Simulation summary

Task: estimate the r2SCAN+rVV10 result for Ba2YGaTe5 (barium yttrium gallium telluride) [Cmc2_1].
Answer: averaged Ba self-IFC 60 N/m, averaged Y self-IFC 98 N/m, averaged Ga self-IFC 106 N/m and averaged Te self-IFC 78 N/m